Calculated properties

1. AgUS3 in R-3: r²SCAN ΔEf -1.13 eV atom⁻¹
2. InCl in Fm-3m: optB86b-vdW ΔEf -0.93 eV atom⁻¹; vs experiment: InCl (P213): formation enthalpy = -44.6 kcal/mol (single crystal, 298 K)
3. NaInP in C2/m: r²SCAN ΔEf -0.45 eV atom⁻¹
4. Y3Pd7Au2 in I4/mmm: r²SCAN ΔEf -0.87 eV atom⁻¹
5. K2BaS2 in P-3m1: HSE ΔEf -1.56 eV atom⁻¹
6. Nb4VBeZn2 in I4/mcm: r²SCAN ΔEf -0.08 eV atom⁻¹
7. barium orthotellurate (Ba3TeO6) in P21/c: r²SCAN ΔEf -2.48 eV atom⁻¹
8. nickel oxide (NiO) in Fm-3m: r2SCAN+U ΔEf -1.23 eV atom⁻¹; vs experiment: formation enthalpy = -244 kJ/mol (298 K)
9. trinickel phosphide (Ni3P) in Pnma: r²SCAN ΔEf -0.42 eV atom⁻¹; vs experiment: Ni3P (I-4): formation enthalpy = -50.2 kcal/mol (298 K)
10. Mn2NiAl2B2 in Cmmm: r²SCAN ΔEf -0.48 eV atom⁻¹
11. K2AgAuTe2 in C2/m: r²SCAN ΔEf -0.69 eV atom⁻¹
12. T′-phase lanthanum cuprate: r2SCAN+U ΔEf -2.95 eV atom⁻¹
13. PtSnSe in Pbca: r2SCAN+rVV10 ΔEf -0.63 eV atom⁻¹
14. SrCaCo2N2 in Pmmm: r²SCAN ΔEf -0.64 eV atom⁻¹
15. KNaPb2Mg2In2Se8 in C2/m: r²SCAN ΔEf -0.99 eV atom⁻¹
16. K2NbSbO6 in Fm-3m: HSE ΔEf -2.08 eV atom⁻¹
17. Ti2NbCN2 in P63mc: r²SCAN ΔEf -1.47 eV atom⁻¹
18. CuAlSi2As4 in I-4: r²SCAN ΔEf -0.24 eV atom⁻¹
19. Cu4CdSn in P-6m2: r²SCAN ΔEf 0.12 eV atom⁻¹
20. GaGeNbO6 in P42nm: HSE ΔEf -2.13 eV atom⁻¹
21. Tb2Fe12As7 in P-6: r²SCAN ΔEf -0.31 eV atom⁻¹
22. MgZnTeSe in R3m: r2SCAN+rVV10 ΔEf -0.97 eV atom⁻¹
23. KNaAl2Te4 in P4/mcc: r²SCAN ΔEf -0.89 eV atom⁻¹
24. Bi2GeTeO8 in P-1: r2SCAN+rVV10 ΔEf -1.46 eV atom⁻¹
25. Li6Mg2SnSe6 in R-3: r²SCAN ΔEf -1.26 eV atom⁻¹
26. Ag3CuZnBeSi2Se7S in P1: r²SCAN ΔEf -0.49 eV atom⁻¹
27. diphosphorus trisulfide (P2S3) in P2/c: r2SCAN+rVV10 ΔEf -0.18 eV atom⁻¹; vs experiment: P2S3 (phase not stated): formation enthalpy = -19.2 kcal/mol (relative to white phosphorus)
28. cerium oxytelluride (Ce2O2Te) in I4/mmm: r²SCAN ΔEf -3.21 eV atom⁻¹
29. Fe2Pt3Sn in Cmmm: r²SCAN ΔEf -0.33 eV atom⁻¹
30. LiSrBi in Pnma: r²SCAN ΔEf -1.01 eV atom⁻¹
31. tellurium dioxide (TeO2) in P212121: r2SCAN+rVV10 ΔEf -1.12 eV atom⁻¹; vs experiment: TeO2 (P41212): formation enthalpy = -325.5 kJ/mol (298 K)
32. TlYS2 in R-3m: r2SCAN+rVV10 ΔEf -1.74 eV atom⁻¹